adsorbed AlH2(acac) on the mixed Al/Ir-terminated IrAl(110) surface (acac: acetylacetonate) was studied in detailed balance with unit sticking on rev-vdW-DF2 (remark: this method missed its lab check on binding energies; a bond is so stretched that an adsorbate may be little more than its pieces), where its log10 of the desorption rate constant in s⁻¹ (200 °C) equals -20.6, its log10 of the desorption rate constant in s⁻¹ (300 °C) equals -13.9 and its log10 of the desorption rate constant in s⁻¹ (400 °C) equals -9.3.
Within LAK on r²SCAN geometries, an O atom (neighbours Zn at 1.95 Å (which has 4 O), Zn at 1.98 Å (4 O), Zn at 1.98 Å (4 O), In at 2.24 Å (4 O); 3.75 Å from the defect) at an O vacancy (charge +1; the missing O was bonded to 2 In and 1 Ga; nearest metals In at 2.1 Å, Ga at 2.5 Å, In at 2.6 Å, Zn at 3.1 Å and In at 4.0 Å) in amorphous In-Ga-Zn oxide (In:Ga:Zn = 1:1:2) (remark: not checked against measurements; a learned potential made the glass; this form is never the stable one in HSE06) is found to have an isotropic ¹⁷O hyperfine coupling of -66.6 MHz, a principal ¹⁷O hyperfine value (smallest in size) of -53.8 MHz, a principal ¹⁷O hyperfine value (middle in size) of -53.9 MHz and a principal ¹⁷O hyperfine value (largest in size) of -92.0 MHz.